Simulation summary

Compound; Space group; Theory; Result
K3LiP2O7; #20; DFT (r2SCAN); "electron Frohlich coupling 3.65; electron polaron binding 172 meV; electron polaron mass 1.2 m_e; hole Frohlich coupling 15.0; mean longitudinal polar phonon 45 meV"
Ca5As4; #64; r²SCAN+rVV10; "mean phonon frequency (Ca) 171 cm-1; mean phonon frequency (As) 134 cm-1"
lead sesquioxide; #14; DFT (r2SCAN); "electron Frohlich coupling 2.87; electron polaron binding 134 meV; electron polaron mass 3.6 m_e; hole Frohlich coupling 3.15; hole polaron binding 146 meV; hole polaron mass 4.4 m_e"
SrMgTe2; #166; r²SCAN and r²SCAN+rVV10; static dielectric constant 14.5